Simulation summary

According to PET-OMat-S+D3(BJ) (machine-learned potential), Al_{Sn} in Cu2CdSnS3Se [Cm, #8] (1 in every 4 substituted) has a substitution energy E_sub of -1.52 eV.
According to PET-MAD-S 1.6 (machine-learned potential), Pb_{In} (next to 2 In and 8 Sb) in In6AsSb5 [P4mm, #99] (1 in every 12 substituted) has a substitution energy E_sub of 0.01 eV.
According to TM, W_{Mo} in Cs3MoO3F3 [R3, #146] (1 in every 4 substituted) (remark: doubtful: it includes the strain energy of another functional's geometry) has a substitution energy E_sub of -0.55 eV.
At the r2SCAN+rVV10 level, Fe_{Se} (site 2 of 2) in beta-selenium dioxide (1 in every 8 substituted) shows a substitution energy E_sub of -0.41 eV.